Within r2SCAN, a-La$_{0.6}$Sc$_{0.4}$O$_{1.5}$ deposited on SiGe (remark: a learned potential made the glass; this method failed its lab check) is found to have a dielectric film density of 5.268 g/cm3 and an electronic contribution to the insulator's dielectric constant of 4.148. amorphous Zn0.9Ta0.1O1.15 on 4H-SiC was studied in r2SCAN (remark: a learned potential made the glass), where its dielectric film density equals 5.888 g/cm3 and its electronic contribution to the insulator's dielectric constant equals 4.140. a-Ge$_{0.5}$Hf$_{0.5}$O$_{1.45}$N$_{0.36}$ deposited on GaN was studied in r2SCAN (remark: a learned potential made the glass), where its dielectric film density equals 6.489 g/cm3 and its electronic contribution to the insulator's dielectric constant equals 3.763. a-Mg$_{0.8}$Ga$_{0.2}$O$_{1.1}$ deposited on Si was studied in r2SCAN (remark: a learned potential made the glass; this method failed its lab check), where its dielectric film density equals 3.383 g/cm3 and its electronic contribution to the insulator's dielectric constant equals 2.985. Within r2SCAN, a-Al$_{0.5}$Y$_{0.5}$O$_{1.29}$N$_{0.14}$ deposited on GaN (remark: a learned potential made the glass) is found to have a dielectric film density of 4.053 g/cm3 and an electronic contribution to the insulator's dielectric constant of 3.421. a-Hf$_{0.5}$Sc$_{0.5}$O$_{1.27}$N$_{0.32}$ deposited on GaN was studied in r2SCAN (remark: a learned potential made the glass), where its dielectric film density equals 6.715 g/cm3 and its electronic contribution to the insulator's dielectric constant equals 4.624. Within r2SCAN, a-Mg$_{0.7}$Nb$_{0.3}$O$_{1.24}$N$_{0.14}$ deposited on GaN (remark: a learned potential made the glass) is found to have a dielectric film density of 3.765 g/cm3 and an electronic contribution to the insulator's dielectric constant of 3.738. a-Mg$_{0.6}$Y$_{0.4}$O$_{1.2}$ deposited on 4H-SiC was studied in r2SCAN (remark: a learned potential made the glass), where its dielectric film density equals 3.967 g/cm3 and its electronic contribution to the insulator's dielectric constant equals 3.340. Within r2SCAN, a-La$_{0.7}$Si$_{0.3}$O$_{1.2}$N$_{0.3}$ deposited on GaN (remark: a learned potential made the glass) is found to have a dielectric film density of 5.351 g/cm3 and an electronic contribution to the insulator's dielectric constant of 4.065. Within r2SCAN, amorphous Y0.7Ta0.3O1.8 on 4H-SiC (remark: a learned potential made the glass) is found to have a dielectric film density of 6.032 g/cm3 and an electronic contribution to the insulator's dielectric constant of 3.874. Within r2SCAN, a-Si$_{0.6}$Hf$_{0.4}$O$_{2}$ deposited on InGaAs$_{2}$ (remark: a learned potential made the glass; this method failed its lab check) is found to have a dielectric film density of 4.301 g/cm3 and an electronic contribution to the insulator's dielectric constant of 2.578. Within r2SCAN, amorphous Ta0.9Sm0.1O2.4 on monolayer WS2 (remark: a learned potential made the glass; this method failed its lab check) is found to have a dielectric film density of 6.884 g/cm3 and an electronic contribution to the insulator's dielectric constant of 3.879. a-ZrO$_{2}$ deposited on InGaP$_{2}$ was studied in r2SCAN (remark: a learned potential made the glass; this method failed its lab check), where its dielectric film density equals 5.262 g/cm3 and its electronic contribution to the insulator's dielectric constant equals 4.525. a-B$_{0.9}$Y$_{0.1}$O$_{1.5}$ deposited on GaN was studied in r2SCAN (remark: a learned potential made the glass), where its dielectric film density equals 2.033 g/cm3 and its electronic contribution to the insulator's dielectric constant equals 2.194. Within r2SCAN, a-Si$_{0.8}$Sc$_{0.2}$O$_{1.9}$ deposited on GaN (remark: a learned potential made the glass) is found to have a dielectric film density of 2.397 g/cm3 and an electronic contribution to the insulator's dielectric constant of 2.375. Within r2SCAN, a-In$_{2}$Ti$_{2}$O$_{7}$ deposited on Ge$_{7}$Sn (remark: a learned potential made the glass; this method failed its lab check) is found to have a dielectric film density of 5.030 g/cm3 and an electronic contribution to the insulator's dielectric constant of 4.481. a-Hf$_{0.7}$La$_{0.3}$O$_{1.59}$N$_{0.18}$ deposited on GaN was studied in r2SCAN (remark: a learned potential made the glass), where its dielectric film density equals 8.121 g/cm3 and its electronic contribution to the insulator's dielectric constant equals 4.335. Within r2SCAN, a-La$_{2}$Si$_{2}$O$_{7}$ deposited on InP (remark: a learned potential made the glass; this method failed its lab check) is found to have a dielectric film density of 4.480 g/cm3 and an electronic contribution to the insulator's dielectric constant of 3.163. Within r2SCAN, amorphous Y0.9Sc0.1O1.5 on 4H-SiC (remark: a learned potential made the glass) is found to have a dielectric film density of 4.791 g/cm3 and an electronic contribution to the insulator's dielectric constant of 3.770. a-Ga$_{2}$Si$_{2}$O$_{7}$ deposited on Si was studied in r2SCAN (remark: a learned potential made the glass; this method failed its lab check), where its dielectric film density equals 3.171 g/cm3 and its electronic contribution to the insulator's dielectric constant equals 2.478. Within r2SCAN, a-Al$_{0.5}$Ho$_{0.5}$O$_{1.29}$N$_{0.14}$ deposited on 4H-SiC (remark: a learned potential made the glass) is found to have a dielectric film density of 6.058 g/cm3 and an electronic contribution to the insulator's dielectric constant of 3.410. Within r2SCAN, a-La$_{0.5}$Si$_{0.5}$O$_{1.5}$N$_{0.17}$ deposited on Si (remark: a learned potential made the glass; this method failed its lab check) is found to have a dielectric film density of 4.542 g/cm3 and an electronic contribution to the insulator's dielectric constant of 3.341. a-Hf$_{0.5}$Ti$_{0.5}$O$_{1.71}$N$_{0.19}$ deposited on 4H-SiC was studied in r2SCAN (remark: a learned potential made the glass), where its dielectric film density equals 6.417 g/cm3 and its electronic contribution to the insulator's dielectric constant equals 4.848. Within r2SCAN, amorphous Si0.8Zr0.2O2 on monolayer WS2 (remark: a learned potential made the glass; this method failed its lab check) is found to have a dielectric film density of 2.627 g/cm3 and an electronic contribution to the insulator's dielectric constant of 2.398.